Computed values

monoclinic YMg2TaO6 (space group Pc) was studied in r2SCAN, where its density equals 6.17 g/cm3, its formation energy with respect to competing phases equals 72 meV atom⁻¹ and its crystal binding energy relative to isolated atoms equals 6.50 eV per atom. Within r2SCAN, orthorhombic Na3CrO4 (space group Pmn21) is found to have a density of 2.65 g/cm3, a formation energy with respect to competing phases of -18 meV atom⁻¹ and a crystal binding energy relative to isolated atoms of 4.25 eV per atom. LiCaZnSiC6 (space group P3m1) was studied in r2SCAN, where its density equals 2.75 g/cm3, its formation energy with respect to competing phases equals 20 meV atom⁻¹, its crystal binding energy relative to isolated atoms equals 5.71 eV per atom and its DOS(EF) equals 0.18 per eV per atom. LuBiO2 (space group R-3m) was studied in r2SCAN, where its density equals 9.86 g/cm3, its formation energy with respect to competing phases equals 114 meV atom⁻¹, its crystal binding energy relative to isolated atoms equals 5.64 eV per atom and its DOS(EF) equals 0.11 per eV per atom. orthorhombic TiFePt2 (space group Pmmn) was studied in r2SCAN, where its density equals 14.07 g/cm3, its formation energy with respect to competing phases equals 37 meV atom⁻¹, its crystal binding energy relative to isolated atoms equals 5.92 eV per atom and its DOS(EF) equals 0.63 per eV per atom. Within r2SCAN, orthorhombic ZrSn2 (space group Cmcm) is found to have a density of 7.85 g/cm3, a formation energy with respect to competing phases of 19 meV atom⁻¹ and a DOS(EF) of 0.28 per eV per atom. Within r2SCAN, cubic Ni20Ga3B6 (space group Fm-3m) is found to have a density of 8.55 g/cm3, a formation energy with respect to competing phases of -17 meV atom⁻¹, a crystal binding energy relative to isolated atoms of 5.10 eV per atom and a DOS(EF) of 0.44 per eV per atom. triclinic (NH4)3KSn4F12 (space group P1) was studied in r2SCAN, where its density equals 3.14 g/cm3, its formation energy with respect to competing phases equals 19 meV atom⁻¹ and its crystal binding energy relative to isolated atoms equals 3.70 eV per atom. Within r2SCAN, rhombohedral ScTaC (space group R-3m) is found to have a density of 8.62 g/cm3, a formation energy with respect to competing phases of 118 meV atom⁻¹, a crystal binding energy relative to isolated atoms of 7.06 eV per atom and a DOS(EF) of 0.57 per eV per atom. trigonal CuTaS2 (space group P-3m1) was studied in r2SCAN, where its density equals 7.56 g/cm3, its formation energy with respect to competing phases equals 193 meV atom⁻¹, its crystal binding energy relative to isolated atoms equals 5.21 eV per atom and its DOS(EF) equals 0.36 per eV per atom. Within r2SCAN, hexagonal Mg2TiO3 (space group P-6m2) is found to have a density of 4.27 g/cm3, a formation energy with respect to competing phases of 88 meV atom⁻¹ and a crystal binding energy relative to isolated atoms of 5.60 eV per atom. Within r2SCAN, trigonal HfZr2Al12C12 (space group P-31m) is found to have a density of 4.33 g/cm3, a formation energy with respect to competing phases of 18 meV atom⁻¹ and a crystal binding energy relative to isolated atoms of 6.03 eV per atom. monoclinic Cd14GeSe16 (space group Cm) was studied in r2SCAN+rVV10, where its density equals 5.55 g/cm3, its formation energy with respect to competing phases equals 36 meV atom⁻¹ and its crystal binding energy relative to isolated atoms equals 2.78 eV per atom. cubic Bi4Co6O19 (space group I23) was studied in r2SCAN, where its density equals 7.94 g/cm3, its formation energy with respect to competing phases equals 44 meV atom⁻¹, its crystal binding energy relative to isolated atoms equals 4.27 eV per atom and its DOS(EF) equals 0.30 per eV per atom. rhombohedral Ba2Pt (space group R-3m) was studied in rev-vdW-DF2, where its density equals 5.99 g/cm3 and its DOS(EF) equals 0.423 per eV per atom. monoclinic GeSi4H2I (space group C2/m) was studied in r2SCAN+rVV10, where its density equals 3.03 g/cm3, its formation energy with respect to competing phases equals 46 meV atom⁻¹ and its crystal binding energy relative to isolated atoms equals 3.71 eV per atom. monoclinic K5AgPb3I12 (space group Pm) was studied in HSEsol, where its density equals 4.01 g/cm3 and its formation energy with respect to competing phases equals 22 meV atom⁻¹. Within r2SCAN, monoclinic Ti4TaNbO13 (space group P2/m) is found to have a density of 4.63 g/cm3, a formation energy with respect to competing phases of 20 meV atom⁻¹ and a crystal binding energy relative to isolated atoms of 6.87 eV per atom. Within r2SCAN+rVV10, K4Zn4H6Te3 (space group Cmc21) is found to have a density of 3.55 g/cm3, a formation energy with respect to competing phases of 79 meV atom⁻¹ and a crystal binding energy relative to isolated atoms of 2.33 eV per atom. Within r2SCANh, rhombohedral In16Ga15Ge2P31 (space group R3m) is found to have a density of 4.49 g/cm3 and a formation energy with respect to competing phases of 76 meV atom⁻¹. trigonal MoHg7P13 (space group P-3) was studied in r2SCAN+rVV10, where its density equals 6.91 g/cm3, its formation energy with respect to competing phases equals 203 meV atom⁻¹ and its crystal binding energy relative to isolated atoms equals 2.62 eV per atom. monoclinic PbSnF8 (space group C2/m) was studied in r2SCAN+rVV10, where its density equals 6.23 g/cm3, its formation energy with respect to competing phases equals 23 meV atom⁻¹ and its crystal binding energy relative to isolated atoms equals 3.73 eV per atom. Within r2SCAN, Mg7MnInGa7Al8O32 (space group P1) is found to have a density of 4.68 g/cm3, a formation energy with respect to competing phases of 14 meV atom⁻¹ and a crystal binding energy relative to isolated atoms of 5.58 eV per atom. Within r2SCAN+D4, monoclinic Fr5SbTe4 (space group Cm) is found to have a density of 4.24 g/cm3.